Computed values

LAK on r²SCAN geometries predicts that an O atom (bonded to 2 In and 1 Ga at 1.83 to 2.11 Å) in a-InGaZnO₄ cooled at a rate of 3 × 10¹² K/s (pristine structure from quench run 1) (remark: such values missed their lab check; a learned potential made the glass) has a ¹⁷O quadrupolar coupling constant C_Q of 5.07 MHz.